First-principles data

When BeMg2S2Se (No. 8) is calculated with r²SCAN (remark: doubtful), the CBM effective mass is 0.42 mₑ.
When Ag2S4SnZn (No. 26) is calculated with r²SCAN, the CBM effective mass is 0.15 mₑ.